First-principles data

| Crystal | System | Theory | Remark | ¹⁷O QCC (C_Q) [MHz] | Quadrupolar asymmetry |
|---|---|---|---|---|---|
| non-crystalline In–Ga–Zn oxide with [In]:[Ga]:[Zn] = 2:1:2 | O atom (neighbours Ga at 1.89 Å (which has 5 O), Zn at 1.94 Å (4 O), Zn at 1.94 Å (4 O); 3.45 Å from the defect) at interstitial H (charge -1; as H on metal; nearest metals Zn at 1.6 Å, In at 2.1 Å, Zn at 2.5 Å, Ga at 2.5 Å and Zn at 3.2 Å) | r2SCAN | such values missed their lab check; a learned potential made the glass; usually not the lowest form at this charge; includes a lasting rearrangement of the glass; the sign means little, as η is near 1 | 3.14 | 0.91 |